Calculated properties

When a free-standing (111) film of 6 cation layers cut from polar orthorhombic (Pca21) HfO2 (polar axis c, 1×2 cell, with 2 × (OH⁻ added on the positive face and H⁺ added on the negative face), doped with 2 Al for Hf and 1 O vacancy per 90 Å² cell, dopants in the middle layers) is calculated with r2SCAN on r2SCAN+rVV10 geometries (remark: not checked against measurements), the dissolution energy of α-Al₂O₃ in the host, with monoclinic HfO2 expelled is 1.602 eV per Al.
We ran r2SCAN+rVV10 on a slab model of the monoclinic ZrO2 (001) surface (P21/c, free-standing, 6 cation layers) (2×1 cell, bare, doped with 1 Al for Zr and 1 interstitial H per 54 Å² cell, dopants in the middle layers) (remark: not checked against measurements) and found that its solution energy E_sol of Al from corundum and H2O, with release of monoclinic ZrO2 is 0.766 eV per Al and its absolute difference in vacuum-level step between the doped and undoped films is 0.07 eV.